Simulation summary

Q: What does r²SCAN give for Na$_{4}$CuPdF$_{8}$ in P-1 (+0.8% (100) biaxial strain)?
A: The distance from Na to its farthest first-shell neighbor is 2.694 Å.

Task: estimate the PBE result for Na$_{5}$Cl$_{3}$I$_{2}$ in C2/m (+1% (001) biaxial strain).
Answer: distance from Na to its farthest first-shell neighbor 3.262 Å and lattice strain perpendicular to the (001) planes -0.736 %

Q: What does r²SCAN give for thenardite (Na2SO4) in Fddd?
A: The distance from Na to its farthest first-shell neighbor is 2.487 Å.

Q: What does PBEsol give for Na$_{2}$Zn$_{2}$CSe in P4mm (+2.4% strain along the [001] axis, no transverse cell relaxation) (remark: doubtful)?
A: The distance from Na to its farthest first-shell neighbor is 3.090 Å.

Task: estimate the PBE result for α-NaVO3 in C2/c (-2% biaxial strain in the (001) plane).
Answer: distance from Na to its farthest first-shell neighbor 2.664 Å and lattice strain perpendicular to the (001) planes 0.877 %

Q: What does PBE give for Na$_{4}$AgCl$_{5}$ in Immm (uniaxial strain ε = -0.5% along [010])?
A: The distance from Na to its farthest first-shell neighbor is 2.855 Å and the average Poisson strain is 0.122 %.

Task: estimate the PBEsol result for NaAgH2O2 in P21212.
Answer: distance from Na to its farthest first-shell neighbor 2.324 Å

Task: estimate the PBE result for Ga-jadeite (NaGaSi$_{2}$O$_{6}$) (uniaxial strain ε = +0.75% along [100]).
Answer: distance from Na to its farthest first-shell neighbor 2.449 Å and average Poisson strain -0.155 %

Task: estimate the PBE result for Na$_{2}$Bi$_{2}$S$_{3}$Se in Imm2 (uniaxial strain ε = -3.6% along [010]).
Answer: distance from Na to its farthest first-shell neighbor 3.287 Å and average Poisson strain 0.835 %

Task: estimate the PBE result for NaLaHf2O6 in Amm2 (at 4 GPa).
Answer: distance from Na to its farthest first-shell neighbor 2.530 Å and relative change in volume ΔV/V$_{0}$ -2.601 %

Q: What does PBEsol give for Na2HgGeO4 in #25 (pressurized to 1.5 GPa)?
A: The distance from Na to its farthest first-shell neighbor is 2.378 Å and the relative change in volume ΔV/V$_{0}$ is -1.381 %.

Task: estimate the PBE result for alpha-NaOH in Cmcm (uniaxial strain ε = -0.5% along [100]).
Answer: distance from Na to its farthest first-shell neighbor 2.442 Å and average Poisson strain 0.122 %